Computed values

Within PBE0-D3(BJ)/SMD//B3LYP-D4, the Ge-Ge bond oxidation of Ge(GeH$_{3}$)(SiH$_{3}$)(OH)-GeH$_{3}$ (SiGe cluster model) by peracetic acid in aqueous solution (etchant conc. 1 M, single-step oxidation, 3 added explicit H₂O) (remark: this method missed its lab check) is found to have a ΔG$_{TS}$ relative to separated reactants, 2 Ge-O bond formations, Ge-Ge scission, O-O scission and H transfer, 25 °C of 107.1 kJ mol⁻¹. Within HSE06, the germanium–oxygen complex ($\mathrm{Ge_{La}}$–$\mathrm{O_{i}}$) in hexagonal lanthanum oxide (P$\bar{3}$m1) (charge +2, spin 1/2, about C1 symmetry, nucleus: O with 4 La at 2.35 to 2.41 Å and 1 O at 2.57 Å, 2.57 Å from the atom with the most spin) is found to have an a$_{iso}$(¹⁷O) of -7.46 MHz, an anisotropic ¹⁷O hyperfine coupling constant b (A∥ = a + 2b) of -7.07 MHz, an integrated spin magnetization in the atom's Voronoi volume of 0.040 electrons, a spin-up minus spin-down s occupation in the atom's PAW sphere of 0.001 electrons and a N$_{p}$↑ − N$_{p}$↓ in the atom's PAW sphere of 0.036 electrons. The aluminum–beryllium complex ($\mathrm{Al_{Ga}}$–$\mathrm{Be_{Ga}}$) in wurtzite gallium nitride (charge 0, spin 1/2, about Cs symmetry, nucleus: Ga with 4 N at 1.94 to 1.95 Å, 4.36 Å from the atom with the most spin, mean of 2 alike) was studied in r2SCAN on HSE06 geometries (remark: the isotropic part lacks core polarization; in a test radical the isotropic part was over 25% off the all-electron value), where its Fermi contact term for ⁶⁹Ga equals -8.24 MHz and its Ga-69 dipolar hyperfine constant A$_{dip}$ (A∥ = A$_{iso}$ + 2A_dip) equals 0.84 MHz. Within r²SCAN, ruthenium monosilicide (Pm$\bar{3}$m) (uniaxial tension along [111] superimposed on a constant hydrostatic pressure of 8 GPa, other stress components relaxed, stress and strain relative to the hydrostatic state) (remark: past the first instability in r2SCAN) is found to have a smallest ruthenium–silicon separation at maximum stress between atoms that were neighbours at zero strain of 2.44 Å, a largest separation of initially neighbouring ruthenium and silicon atoms at the highest stress reached of 3.06 Å, a shortest Ru–Ru bond length at peak stress among bonds present in the unstrained crystal of 3.02 Å, a length of the longest original Ru–Ru bond at the stress maximum of 3.02 Å, a shortest Si–Si bond length at peak stress among bonds present in the unstrained crystal of 3.02 Å and a length of the longest original Si–Si bond at the stress maximum of 3.02 Å. the reaction Ir(CH2CHCHCH2)(Cp)* → Ir(cyclo[CCHCHCHCH])(CH2CHCHCH2)* + H* on Ir(111) precovered with 1.9 (Cp) per nm² (A = 1.61 nm²) was studied in optB88-vdW//rev-vdW-DF2 (remark: the same calculation in rev-vdW-DF2 missed its lab check on clean surfaces' barriers; the layer has a lower arrangement that the search missed), where its energy barrier for the surface reaction from the adsorbed initial state equals 0.46 eV. Within PBEsol ΔSCF on r2SCAN+rVV10 geometries, a surface O atom (bonded to H and Si, and to Ga of the adsorbate; donating an H bond to O; 0.1 Å below the adsorbate-free surface's top heavy atom) beside the adsorbed product of the step O-GaCl2* + Sb(SiMe3)3 → O-GaCl(Sb(SiMe3)2)* + SiMe3Cl (earlier: GaCl3 monomer binds at O-H and loses Cl as HCl) on α-cristobalite SiO2(101) with 4.9 single silanols per nm² (coverage 0.61 per nm²) (remark: its lab check passed, but had no case like this; the product may have lower forms; less sure, as electrons probably drifted into a level that the hole pulls down) is found to have an O 1s core ionization energy (relative to the vacuum level of the surface with no adsorbate, calibrated using one experimental peak) of 539.09 eV and an O 1s BE shift from the substrate signal of 1.15 eV. amorphous Ni30Al45O25 (melt-quenched) was studied in r2SCAN on PBEsol geometries (remark: its elements have begun to separate, so it may depend on the cell's size; a learned potential made the glass), where its DOS at E$_{F}$ equals 0.28 states/(eV atom). An O atom (bonded to 2 In and 2 Ga; 3.42 Å from the defect) at an O vacancy (charge +2; the missing O was bonded to 3 In and 1 Ga; nearest metals In at 2.0 Å, In at 2.1 Å, Ga at 2.3 Å, In at 2.5 Å and Ga at 3.3 Å) in amorphous indium gallium oxide with an atomic In:Ga ratio of 1:1 was studied in LAK on r2SCAN geometries (remark: such values missed their lab check; a learned potential made the glass), where its ¹⁷O quadrupolar coupling constant C_Q equals -2.57 MHz. A C atom (in C4F4; bonded to 2 F and C, and to O of the surface) of reacted hexafluorobutadiene (split into C4F4 (on Hf and O) and 2 × F (on Hf)) on clean monoclinic HfO$_{2}$(001) slab (adsorbed at a surface density of 0.95 × 10¹⁴ per cm²) was studied in HSE06 ΔSCF on r2SCAN+rVV10 geometries (remark: not checked against measurements; the surface is metastable, as it has a lower form; other products may be lower; less sure, as electrons probably drifted into a level that the hole pulls down), where its BE(C 1s) − BE(C 1s, C bonded to 2 F and C in C$_{4}$F$_{6}$ gas) equals 0.65 eV. A surface O atom (bonded to 2 Zr, and to Al of the adsorbate; 0.6 Å below the adsorbate-free surface's top heavy atom) beside the adsorbed product of the step O-H* + AlCl3 → O-AlCl2* + HCl on hydroxylated m-ZrO$_{2}$(001) at a bridging OH coverage of 7.5 nm⁻² (adsorbed at a surface density of 0.93 × 10¹⁴ per cm²) was studied in r2SCAN+rVV10 (remark: the product may have lower forms), where its shortest O-Zr bond distance equals 2.10 Å, its largest bond length d(O–Zr) equals 2.20 Å and its interatomic distance of the O-Al bond (substrate to adsorbate) equals 1.80 Å. Within LAK on r2SCAN geometries, an In atom (bonded to 4 O and 1 H; to 6 O without the defect; 2.18 Å from the defect) at an O vacancy with one H 4.0 Å away (charge -1; as H on metal; the missing O was bonded to 4 In; the metals nearest to the vacant site are In at 1.7 Å, In at 1.9 Å, In at 2.0 Å, Zn at 3.7 Å and Ga at 3.8 Å) in amorphous phase of In-Ga-Zn-O with 4:1:1 cation stoichiometry (remark: such values missed their lab check, which had only other elements; a learned potential made the glass; metals trap two of the electrons, and in HSE06 such forms are almost never as stable as charge +1) is found to have a ¹¹⁵In C_Q of -258 MHz. the reaction CH2C* → CH2* + C* on Al-terminated D023-ZrAl3(110) was studied in optB88-vdW//rev-vdW-DF2 (remark: the same calculation in rev-vdW-DF2 missed its lab check), where its energy barrier for the surface reaction from the adsorbed initial state equals 1.59 eV.